Formula & System & Method & Remark & E$_{bind}$(H) referenced to H interstitial 5.7 Å deep in a-Si$_3$N$_4$, E$_F$ = E$_C$ of Al$_{0.25}$Ga$_{0.75}$N, positive for binding [eV] \\
\hline
N dangling bond back-bonded to two Si with H added, near the interface of Si$_3$N$_4$ with the polar faces of Al$_{0.25}$Ga$_{0.75}$N & depth 2.6 Å in a-Si$_3$N$_4$ from interface 2 with the N face (000$\bar{1}$) of Al$_{0.25}$Ga$_{0.75}$N & HSE06 & one site in one model; a lower structure may be missing; the defect moves or rebonds away from this site; not checked against measurements & -0.34 \\